First-principles data

According to scalar-relativistic Hartree-Fock, a two-atom system of uncharged Ga and Hg in free space (for the lowest-energy unrestricted determinant found) (remark: unlike r2SCAN's) has a difference between the numbers of majority- and minority-spin electrons at 1.3 Å of 3, a difference between the numbers of majority- and minority-spin electrons at 1.4 Å of 3 and a difference between the numbers of majority- and minority-spin electrons at 1.5 Å of 3.

At the scalar-relativistic CCSD(T) level, a two-atom system of uncharged As and Y in free space (for the lowest-energy unrestricted determinant found) (remark: less sure, as one determinant describes the pair poorly; unlike r2SCAN's) shows a difference between the numbers of majority- and minority-spin electrons at 1.4 Å of 0.00.

At the scalar-relativistic PBE0 level, a two-atom system of uncharged Cr and Te in free space (for the lowest-energy unrestricted determinant found) (remark: unlike r2SCAN's) shows a difference between the numbers of majority- and minority-spin electrons at 0.3 Å of 2.

According to scalar-relativistic MP2, a two-atom system of uncharged O and Lu in free space (for the lowest-energy unrestricted determinant found) (remark: unlike r2SCAN's) has a difference between the numbers of majority- and minority-spin electrons at 0.4 Å of 1 and a difference between the numbers of majority- and minority-spin electrons at 0.6 Å of 1.

At the scalar-relativistic r2SCAN level, a two-atom system of uncharged Tc and Lu in free space (for the lowest-energy unrestricted determinant found) shows a difference between the numbers of majority- and minority-spin electrons at 0.35 Å of 2, a difference between the numbers of majority- and minority-spin electrons at 0.45 Å of 0.00, a difference between the numbers of majority- and minority-spin electrons at 0.5 Å of 0.00, a difference between the numbers of majority- and minority-spin electrons at 0.6 Å of 0.00, a difference between the numbers of majority- and minority-spin electrons at 0.7 Å of 0.00 and a difference between the numbers of majority- and minority-spin electrons at 0.8 Å of 0.00.

According to scalar-relativistic ωB97M-V, a two-atom system of uncharged Mn and Sr in free space (for the lowest-energy unrestricted determinant found) (remark: unlike r2SCAN's) has a difference between the numbers of majority- and minority-spin electrons at 0.35 Å of 1, a difference between the numbers of majority- and minority-spin electrons at 1.5 Å of 3 and a difference between the numbers of majority- and minority-spin electrons at 2.4 Å of 5.

At the scalar-relativistic r2SCAN level, an isolated pair of neutral Li and Hg atoms (lowest electronic state found, spin-unrestricted) shows a difference between the numbers of majority- and minority-spin electrons at 1.5 Å of 1, a difference between the numbers of majority- and minority-spin electrons at 1.6 Å of 1, a difference between the numbers of majority- and minority-spin electrons at 1.8 Å of 1, a difference between the numbers of majority- and minority-spin electrons at 2 Å of 1, a difference between the numbers of majority- and minority-spin electrons at 2.2 Å of 1 and a difference between the numbers of majority- and minority-spin electrons at 2.4 Å of 1.

According to scalar-relativistic r2SCAN, a two-atom system of uncharged Se and Ru in free space (for the lowest-energy unrestricted determinant found) has a difference between the numbers of majority- and minority-spin electrons at 1.4 Å of 0.00, a difference between the numbers of majority- and minority-spin electrons at 1.5 Å of 0.00, a difference between the numbers of majority- and minority-spin electrons at 1.6 Å of 0.00, a difference between the numbers of majority- and minority-spin electrons at 1.8 Å of 4 and a difference between the numbers of majority- and minority-spin electrons at 2 Å of 4.

At the scalar-relativistic Hartree-Fock level, an isolated pair of neutral Y and Sb atoms (lowest electronic state found, spin-unrestricted) (remark: unlike r2SCAN's) shows a difference between the numbers of majority- and minority-spin electrons at 0.3 Å of 4, a difference between the numbers of majority- and minority-spin electrons at 0.45 Å of 4 and a difference between the numbers of majority- and minority-spin electrons at 1.8 Å of 2.

According to scalar-relativistic r2SCAN, a two-atom system of uncharged Rb and Ba in free space (for the lowest-energy unrestricted determinant found) (remark: spin-contaminated, so the true ground state's may differ) has a difference between the numbers of majority- and minority-spin electrons at 0.6 Å of 1, a difference between the numbers of majority- and minority-spin electrons at 2.2 Å of 1, a difference between the numbers of majority- and minority-spin electrons at 2.4 Å of 1, a difference between the numbers of majority- and minority-spin electrons at 2.6 Å of 1, a difference between the numbers of majority- and minority-spin electrons at 2.8 Å of 1 and a difference between the numbers of majority- and minority-spin electrons at 3 Å of 1.

At the scalar-relativistic MP2 level, a two-atom system of uncharged V and Cs in free space (for the lowest-energy unrestricted determinant found) (remark: less sure, as one determinant describes the pair poorly; unlike r2SCAN's) shows a difference between the numbers of majority- and minority-spin electrons at 2.4 Å of 4, a difference between the numbers of majority- and minority-spin electrons at 2.6 Å of 4 and a difference between the numbers of majority- and minority-spin electrons at 2.8 Å of 4.

At the scalar-relativistic Hartree-Fock level, an isolated pair of neutral Si and V atoms (lowest electronic state found, spin-unrestricted) (remark: unlike r2SCAN's) shows a difference between the numbers of majority- and minority-spin electrons at 0.4 Å of 3, a difference between the numbers of majority- and minority-spin electrons at 0.45 Å of 3, a difference between the numbers of majority- and minority-spin electrons at 0.6 Å of 3, a difference between the numbers of majority- and minority-spin electrons at 0.8 Å of 5 and a difference between the numbers of majority- and minority-spin electrons at 0.9 Å of 5.